Computed values

PET-OMat-S (machine-learned potential) run on Sc2Ni2Si (Immm) finished: mean atomic volume = 15.5 Å3/atom
DFT-PBEsol run on orthorhombic Cs₄HF₂Br (Pmmm, no. 47) finished: mean atomic volume = 33.1 Å3/atom
DFT-r2SCAN run on Co2PtPd (P4/mmm) finished: mean atomic volume = 13.2 Å3/atom
DFT (LDA) run on cubic RhLiK₂F₆ (Fm-3m, no. 225) finished: mean atomic volume = 12.0 Å3/atom
r²SCAN+D3(BJ) run on monoclinic Ga₂InS₄ (Pm, no. 6) finished: mean atomic volume = 20.2 Å3/atom
MACE-MPA-0 (machine-learned potential) run on monoclinic Pd₆RhPtMn (Cm, no. 8) (remark: not the ground state) finished: mean atomic volume = 15.2 Å3/atom
DFT-PBEsol run on orthorhombic CoNbAs (Pnma, no. 62) finished: mean atomic volume = 13.6 Å3/atom
DFT-PBEsol run on monoclinic Pt₉Pd₃Nb₄ (Cm, no. 8) finished: mean atomic volume = 15.3 Å3/atom
PET-OMAD-S (machine-learned potential) run on Mg3Ir2RhGa3 (P-62m) finished: mean atomic volume = 15.3 Å3/atom
DFT-r2SCAN run on Ba3PbCa4Te8 (I4/mmm) finished: mean atomic volume = 37.6 Å3/atom
DFT-r2SCAN run on monoclinic Cu₄Ni₃Hf₂ (C2/m, no. 12) finished: mean atomic volume = 13.0 Å3/atom
DFT-PBEsol run on trigonal Ca₂H₃Br (P-3m1, no. 164) finished: mean atomic volume = 14.5 Å3/atom
HSE06+D3 run on monoclinic ordered Mo₀.₇₅W₀.₂₅SSe (Pm, no. 6) finished: mean atomic volume = 19.0 Å3/atom
DFT-PBEsol run on Nb2NiAl3 (P63/mmc) finished: mean atomic volume = 14.6 Å3/atom
DFT-r2SCAN run on hexagonal InHf₃ (P6₃/mmc, no. 194) finished: mean atomic volume = 21.6 Å3/atom
DFT-PBEsol run on cubic HfCa₆Se₈ (Fm-3m, no. 225) finished: mean atomic volume = 26.4 Å3/atom
DFT-PBEsol run on Pt16BiSb (C2/m) finished: mean atomic volume = 15.8 Å3/atom
DFT-r2SCAN run on LuAg5 (C2/m) finished: mean atomic volume = 18.6 Å3/atom
DFT-PBEsol run on monoclinic In₃Au₂CoNi₄ (Pm, no. 6) finished: mean atomic volume = 15.8 Å3/atom
DFT-r2SCAN run on HfTiPdCu (P4mm) finished: mean atomic volume = 16.1 Å3/atom
DFT-PBEsol run on monoclinic Sc₅SiSe₄S (C2/m, no. 12) finished: mean atomic volume = 20.8 Å3/atom
DFT-r2SCAN run on orthorhombic NbTi₂Si₆ (C222, no. 21) finished: mean atomic volume = 14.2 Å3/atom
DFT-r2SCAN run on tetragonal Pd₇Nb (I4/mmm, no. 139) finished: mean atomic volume = 15.1 Å3/atom
DFT-PBEsol run on monoclinic CoAgCs₂I₂Cl₄ (C2/m, no. 12) finished: mean atomic volume = 31.4 Å3/atom